Calculated properties

Calculations on Mg₂NBr (space group R3̄m, no. 166) with DFT-r2SCAN yield a magnetic moment of 0.00 μB per atom.
Calculations on pyrite-type palladium diantimonide with DFT-r2SCAN yield a magnetic moment of 0.00 μB per atom.
With r2SCAN+rVV10, we obtain for CoSiTe3 (space group R-3) a magnetic moment of 0.00 μB per atom.
With DFT-r2SCAN, we obtain for Eu₃ZnN (space group Pm3̄m, no. 221) a magnetic moment of 4.48 μB per atom.
With DFT-r2SCAN, we obtain for Y₃IrAl₅ (space group P6̄2m, no. 189) a magnetic moment of 0.00 μB per atom.
With r2SCAN+rVV10, we obtain for HgTl₂SiPo₄ (space group I4̄2m, no. 121) a magnetic moment of 0.00 μB per atom.
With DFT-r2SCAN, we obtain for Rb₃Ag₂O₄ (space group Cmcm, no. 63) a magnetic moment of 0.00 μB per atom.
Calculations on MnCrVO4 (space group Imma) with DFT-r2SCAN yield a magnetic moment of 0.43 μB per atom.
With DFT-PBE, we obtain for W₂Ni₃Be (space group P6₃/mmc, no. 194) a magnetic moment of 0.00 μB per atom.
With r2SCAN+D4, we obtain for Li6LaSb3 (space group R-3m) a magnetic moment of 0.00 μB per atom.
Calculations on ZrOTe (space group P4/nmm) with r2SCAN+rVV10 yield a magnetic moment of 0.00 μB per atom.
With DFT-r2SCAN, we obtain for SrCaZn2Pb2 (space group P3m1) a magnetic moment of 0.00 μB per atom.
With DFT-r2SCAN, we obtain for Nb₄NiP (space group P4/mcc, no. 124) a magnetic moment of 0.00 μB per atom.
Calculations on FeGe₂N₄ (space group I4̄2d, no. 122) with DFT-r2SCAN yield a magnetic moment of 0.57 μB per atom.
With r2SCAN+U, we obtain for KCo₂F₇ (space group I4/mmm, no. 139) a magnetic moment of 0.00 μB per atom.
Calculations on Gd4Au5Sn3 (space group P-43m) with DFT-r2SCAN yield a magnetic moment of 2.43 μB per atom.